| formula | symmetry | case | method | distance from the K atom to its nearest neighbour, Te (charge 0) [Å] | displacement of the K atom from the lattice site (charge 0) [Å] | distance from the K atom to its nearest neighbour, Te (charge -1) [Å] | displacement of the K atom from the lattice site (charge -1) [Å] | distance from the K atom to its nearest neighbour, Te (charge -2) [Å] | displacement of the K atom from the lattice site (charge -2) [Å] |
|---|---|---|---|---|---|---|---|---|---|
| 2H-MoTe2 | P63/mmc | K on Mo's site | HSE06 hybrid DFT | 2.98 | 0.36 | 3.00 | 0.12 | 3.01 | 0.05 |